Calculated properties

Within r²SCAN-D4//ωB97X-D3(BJ), the gas-phase ion-pair formation e⁻ + SiH2(nBu) → SiH(nBu)⁺ + H⁻ + e⁻ (remark: not checked against measurements) is found to have a thermochemical threshold energy at 0 K of 9.62 eV.